{"formula": "Ni3PtGeSi3", "sg": "Pm", "xc": "WC", "remark": "doubtful: it includes the strain energy of another functional's geometry", "energy of mixing from Pt4GeSi3 and Ni4GeSi3 in the Pm structure [meV/atom]": -0.510}